Computed values

r²SCAN gives Ni substituting for Mn in MnSb (space group P63/mmc) (1 in 16) a density of states within about 0.4 eV of the Fermi energy of 0.446 states/eV per atom, an electron spin polarization in an energy window around E_F of -0.03 %, a net μ_spin per cell of 48.27 Bohr magnetons and a highest spin moment of any atom of 3.463 Bohr magnetons. PBE predicts that tetragonal Al2Y3 (100) (space group P42/mnm) (12.4 Å thick) has a density of states within about 0.2 eV of the Fermi energy of 1.181 states/eV per atom. PET-OMat-S (machine-learned potential) predicts that Pt2Ni3Cu (space group P2/m) has a formation energy of -0.07 eV/atom. HSE06@PBE predicts that rhombohedral ordered Mg0.5Zn0.5Te (11-20) (space group R3m) (8.8 Å thick) has a calculated energy band gap of 2.91 eV. revPBE gives cubic GaS8W4 (001) (space group F-43m) (9.8 Å thick) (remark: doubtful: it includes the strain energy of another functional's geometry) a surface energy σ of 0.34 J m-2. PBEsol predicts that rhombohedral ordered Zr0.5Ti0.5N (10-10) (space group R-3m) (3.6 Å thick) has a surface energy σ of 2.87 J m-2. PBEsol predicts that orthorhombic PtSi2Ta (100) (space group Pmn21) (5.2 Å thick) has a density of states within about 0.2 eV of the Fermi energy of 0.532 states/eV per atom. PBEsol gives a thin film exposing the (110) face of AgSc (thickness ~7 Å, La replacing the outermost Sc atoms) a workfunction of 2.74 eV. PBEsol predicts that tetragonal Au2Ca2Pb (100) (space group P4/mbm) (11.9 Å thick) has a surface energy σ of 0.88 J m-2. PBE gives tetragonal N2NbTi (space group P4/mmm) a density of states within about 0.4 eV of the Fermi energy of 0.462 states/eV per atom. PBEsol gives rhombohedral LiNaNbO6Ta (space group R3) a calculated energy band gap of 3.18 eV. HSE06 predicts that the (010) surface of Mg5ZnO6 (space group Cmmm) (12.7 Å film) has a calculated direct gap E_g,dir of 4.919 eV. PBEsol predicts that tetragonal Hg2Mg (110) (space group I4/mmm) (10.8 Å thick) has a ⟨d_NN⟩ of 2.919 Å, a height difference between the highest and lowest nuclei in the film of 8.357 Å and a closest atom–atom distance of 2.917 Å. PBE predicts that monoclinic HfMgO7Si2 (space group C2) has an a-axis lattice constant of 6.579 Å, a lattice parameter b of 8.512 Å and a unit-cell parameter c of 4.761 Å. revPBE predicts that a selenium atom occupying a bromine lattice site (Se_Br) (site 2 of 2) in monoclinic BrCsF4 (space group C2/m) (site fraction 1/4) has a net μ_spin per cell of 1 Bohr magnetons and a highest spin moment of any atom of 0.628 Bohr magnetons. PET-OMat-S+D3(BJ) (machine-learned potential) predicts that orthorhombic Cd2S2SeZn (100) (space group Imm2) (4.1 Å thick) has a surface energy σ of 0.46 J m-2.